ωB97M-V/C-PCM//B3LYP-D4 predicts that the aqueous cleavage of the Si-O bond of Si(OSiH3)F2-OSiH3 (a cluster model of SiO2) by HF2⁻ (3 further explicit waters, etchant at 1 mol/L, associative path) (remark: this method missed its lab check) has a Gibbs energy barrier at 25 °C (largest rise from the reactants or any minimum reached first) of 35.3 kJ/mol and a log10 of the Eyring rate per bond in s⁻¹ (25 °C, 1 mol/L of etchant) of 6.6.